Computed values

r²SCAN+U predicts that Ba3Sr5MnTi7O24 (space group Cm) has a density-of-states mass of conduction electrons of 4.7 m₀, an effective density of states in the conduction band at 300 K of 2.5e+20 cm^-3, an energy of the next same-spin conduction band above the lowest conduction band of 0.01 eV, a valence-band hole effective mass of 2.0 m₀, an effective hole mass for density of states calculations of 4.1 m₀ and an effective density of states in the valence band at 300 K of 2.1e+20 cm^-3.